Simulation summary

DD-PBE0 on HSE06 geometries gives a missing P atom complexed with a substitutional N impurity at the P site in zinc blende InP (charge 0, spin 1/2, about C1 symmetry, nucleus: In with 1 N at 2.25 Å and 2 P at 2.64 Å, with the most spin) (remark: this charge is never the stable one; the isotropic part lacks core polarization) an isotropic ¹¹⁵In hyperfine coupling a of 3248 MHz and an axial ¹¹⁵In hyperfine coupling b (A∥ = a + 2b) of 73.0 MHz.
DD-PBE0 on HSE06 geometries predicts that W on In's site next to a vacancy of In in bixbyite In2O3 (Ia-3) (charge +1, spin 1/2, on the In site with 6 O at a mean 2.18 Å and the In site with 6 O at a mean 2.19 Å, about C1 symmetry, nucleus: In with 6 O at 2.11 to 2.22 Å, 2.16 Å from the atom with the most spin) (remark: this charge is never the stable one; the isotropic part lacks core polarization) has an isotropic ¹¹⁵In hyperfine coupling a of -123 MHz and an axial ¹¹⁵In hyperfine coupling b (A∥ = a + 2b) of -1.97 MHz.